Simulation summary

| crystal | case | theory | remark | enthalpy minus the summed enthalpies of the isolated reactants, all at 298 K [kJ/mol] |
|---|---|---|---|---|
| pre-reaction complex of the gas-phase ligand exchange WOF₄ + SiCl(CH₃)₃ → WOClF₃ + SiF(CH₃)₃ | multiplicity = 1 | r2SCAN-D4//ωB97X-D3(BJ) | not checked against measurements | -42.8 |
| intermediate of the gas-phase abstraction Ti(N(CH3)2)2Cl2 + H → Ti(N(CH3)2)2Cl + HCl | doublet, with both the old and the new bonds, off the path | PBE0-D3(BJ)//ωB97X-D3(BJ) | not checked against measurements | -34.9 |
| ZrF₄···CH₃CH(CH₃)OH reactant complex on the gas-phase protonolysis pathway to Zr(CH₃CH(CH₃)O)F₃ + HF | multiplicity = 1 | r2SCAN-D4//ωB97X-D3(BJ) | not checked against measurements | -86.9 |
| reactant complex of the gas-phase protolysis WHCp2I + HI → WCp2I2 + H2 | multiplicity = 1 | r2SCAN-D4//ωB97X-D3(BJ) | not checked against measurements | -23.8 |